With r2SCAN meta-GGA, we obtain for MgCr3VSe8 (R3m) (on the lattice of MgCr3VS8) a largest spin moment on one atom of 2.916 μB.